cubic niobium carbide
functional: DFT-r2SCAN
a: 4.482 Å
mass density: 7.741 g/cm3
mean nearest-neighbor separation: 2.241 Å
shortest distance between niobium and a neighbouring atom: 2.241 Å
expt.: a = 4.47 Å (face centered cubic), density 7.78 g/cm³ (theoretical density)

RbCsH2Cl4 (I422), at 1.5 GPa
functional: DFT-HSE06
a: 7.112 Å
cell length c: 8.411 Å
mass density: 2.827 g/cm3
mean nearest-neighbor separation: 2.012 Å
distance from chlorine to the closest atom in its first coordination shell: 1.543 Å
largest Cl–ligand distance in the first coordination shell: 1.543 Å

LiNbPt2 (P4/mmm), +2% biaxial strain in the (001) plane
functional: DFT-r2SCAN
a: 2.935 Å
cell length c: 6.809 Å
mass density: 13.87 g/cm3
mean nearest-neighbor separation: 2.637 Å
distance from lithium to the closest atom in its first coordination shell: 2.586 Å
largest Li–ligand distance in the first coordination shell: 2.935 Å

Ca5Ga4Sn intermetallic (P4/mmm)
functional: DFT-r2SCAN
a: 3.664 Å
cell length c: 18.67 Å
mass density: 3.962 g/cm3
mean nearest-neighbor separation: 3.160 Å